First-principles data

Compound, Symmetry, Case, Functional, Remark, H–Hf nearest-neighbour bond length for charge -2 [Å]
orthorhombic HZO (HfZrO4), "Cmmm, orthorhombic", point defect H_i, HSE06, this charge state isn't settled, 1.95